{"formula": "CsAu2In3", "sg": "R-3m", "case": "spin-orbit: if heavy", "xc": "the bands' velocities (r2SCAN, with PBEsol's spin-orbit correction)", "unscreened plasma frequency (r2SCAN, spin-orbit corrected where applicable) [eV]": 3.65}
{"formula": "K2Ge2TaNbO10", "sg": "Pna21", "xc": "r2SCAN", "shear modulus [GPa]": 44, "Young's modulus of elasticity [GPa]": 109}
{"formula": "super-Cmcm InSb", "xc": "r2SCAN+rVV10", "a-axis plasma frequency [eV]": 7.24, "unscreened plasma frequency along b [eV]": 6.66, "c-axis plasma frequency [eV]": 3.55, "highest Drude plasma frequency along any direction [eV]": 7.24}
{"formula": "BaCuO2", "sg": "Cmcm", "xc": "r2SCAN+U", "maximum local magnetic moment [Bohr magnetons]": 0.55, "saturation magnetization [T]": 0.00, "E(lowest non-FM order) − E(FM) [meV per magnetic atom]": -164}
{"formula": "ZnIn2SiN4", "sg": "Pc", "xc": "r2SCAN", "electron density-of-states effective mass [m_e]": 0.19, "m*_DOS,h [m_e]": 1.74, "minimum interband spacing to the next-higher band over near-edge electron states [eV]": 2.44, "electron effective mass in the lightest direction [m_e]": 0.19, "m*e along the heaviest axis [m_e]": 0.21, "splitting between the spin-up and spin-down conduction band minima [eV]": 0.00}
{"formula": "HgZnS2", "sg": "I-42d", "xc": "TASK", "calculated Eg,dir^TASK − Eg,fund^TASK [eV]": 0.00}
{"formula": "InTaS2", "sg": "P63/mmc", "xc": "rev-vdW-DF2", "net magnetization [μB per atom]": 0.00}
{"formula": "Sc4ZnAl3", "sg": "R-3m", "xc": "r2SCAN", "net magnetization [μB per atom]": 0.00}
{"formula": "SnMoO4", "sg": "P21/c", "xc": "r2SCAN", "bulk modulus B [GPa]": 238}
{"formula": "BaY5P4", "sg": "P-3m1", "xc": "r2SCAN+rVV10", "ω_max(Γ) without LO-TO splitting [cm-1]": 318, "lowest optical phonon frequency [cm-1]": 26, "frequency of Ba vibrating in phase with its periodic images [cm-1]": 39}
{"formula": "Au10Ga2Al33N35", "sg": "P3m1", "xc": "r2SCAN", "atomic volume [Å^3/atom]": 11.4}
{"formula": "MgHfSe2", "sg": "P63/mmc", "case": "temperature: 300", "xc": "Boltzmann equation in r2SCAN+rVV10", "mean phonon thermal conductivity κph at 300 K calculated using r2SCAN with van der Waals corrections [W m⁻¹ K⁻¹]": 10.0, "r2SCAN BTE phonon thermal conductivity κph in the direction of poorest heat conduction at 300 K [W m⁻¹ K⁻¹]": 9.75, "κL,max/κL,min at 300 K (r2SCAN, BTE)": 1.08, "r2SCAN BTE mode-averaged phonon linewidth normalized by frequency at 300 K [%]": 0.81, "relative coherence contribution to the lattice thermal conductivity at 300 K (BTE, r2SCAN) [%]": 1.69}
{"formula": "CaPt3S4", "sg": "Pm-3n", "xc": "r2SCAN", "ΔHf [eV atom⁻¹]": -0.94}
{"formula": "CaSnTe2", "sg": "Pm", "xc": "HSE06, on the structure from r2SCAN+rVV10", "HSE06 electronic dielectric constant": 18.52}
{"formula": "ZnWMoO6", "sg": "P42nm", "xc": "r2SCAN", "theoretical density [g/cc]": 7.46, "formation energy ΔEcp relative to the most competing phases [meV/atom]": 82, "cohesive energy (E_coh) [eV atom⁻¹]": 5.62}
{"formula": "(101)-oriented Cs7Cu7O12(O2)2 surface", "sg": "P-1", "xc": "r2SCAN+U", "remark": "perhaps lowered by a distortion", "E_surf [J/m²]": 0.22}